Simulation summary

| Compound | Symmetry | Case | Functional | Remark | Result |
|---|---|---|---|---|---|
| SnGe<sub>5</sub>Si<sub>2</sub> | P3m1 | tin-site arsenic, on 1 of 4 sublattice sites | r2SCAN | - | density of states within about 0.4 eV of the Fermi level 0.117 states/eV per atom |
| EuZn<sub>2</sub>As<sub>2</sub> | P-3m1 | - | PBE+D3(BJ)+U | doubtful | density of states within about 0.4 eV of the Fermi level 0.047 states/eV per atom; spin polarisation near the Fermi level 58.60 % |